We ran LDA on r2SCAN+rVV10 geometries on a slab model of the orthorhombic Pca21 HfO₂ (101) surface (free-standing, 8 cation layers) (polar axis along c, under +1.5% biaxial strain, clean surfaces) (remark: not checked against measurements; it may have no barrier to the lower form; only metastable) and found that its vacuum level step across the film (positive-polarization side minus negative-polarization side) is -1.48 eV.